gas-phase reaction Hf(MeCp)2Me(OMe) → Hf(MeCp)2(OMe) + Me; PBE0-D3(BJ) (remark: not checked against measurements); bond dissociation enthalpy at 298 K 263.6 kJ/mol; reaction entropy at 298 K and 1 bar 170 J/(mol K)
gas-phase reaction HfCl3(OiPr) → HfCl3 + OiPr; ωB97M-V//PBE0-D3(BJ) (remark: not checked against measurements); bond dissociation enthalpy at 298 K 518.8 kJ/mol; Gibbs energy of reaction at 298 K and 1 bar 470 kJ/mol; Gibbs energy of reaction at 500 K and 1 bar 435 kJ/mol; Gibbs energy of reaction at 700 K and 1 bar 400 kJ/mol
gas-phase reaction SnMe(OH)3 → Sn(OH)3 + Me; ωB97M-V//PBE0-D3(BJ); bond dissociation enthalpy at 298 K 289.5 kJ/mol; Gibbs energy of reaction at 298 K and 1 bar 241 kJ/mol; Gibbs energy of reaction at 500 K and 1 bar 208 kJ/mol; Gibbs energy of reaction at 700 K and 1 bar 175 kJ/mol
the gas-phase reaction Hf(MeCp)(OH)3 → Hf(MeCp)(OH)2 + OH; CCSD(T)//PBE0-D3(BJ) (remark: not checked against measurements); bond dissociation enthalpy at 298 K 520.1 kJ/mol
the gas-phase reaction AlEt3(py) → AlEt3 + pyridine, py: pyridine; ωB97M-V//PBE0-D3(BJ) (remark: this method missed its lab check); bond dissociation enthalpy at 298 K 113.2 kJ/mol; Gibbs energy of reaction at 298 K and 1 bar 64 kJ/mol; Gibbs energy of reaction at 500 K and 1 bar 29 kJ/mol; Gibbs energy of reaction at 700 K and 1 bar -5 kJ/mol
gas-phase reaction Ir(EtCp)(CO)2 → Ir(CO)2 + EtCp; ωB97M-V//PBE0-D3(BJ) (remark: not checked against measurements; spin-orbit coupling is treated only roughly); bond dissociation enthalpy at 298 K 381.2 kJ/mol; Gibbs energy of reaction at 298 K and 1 bar 326 kJ/mol; Gibbs energy of reaction at 500 K and 1 bar 287 kJ/mol; Gibbs energy of reaction at 700 K and 1 bar 248 kJ/mol
gas-phase reaction SnH3(OH) → SnH2(OH) + H; PBE0-D3(BJ); bond dissociation enthalpy at 298 K 297.8 kJ/mol; reaction entropy at 298 K and 1 bar 116 J/(mol K)
the gas-phase reaction AlHMe2 → AlHMe + Me; ωB97M(2)//PBE0-D3(BJ) (remark: not checked against measurements); bond dissociation enthalpy at 298 K 351.2 kJ/mol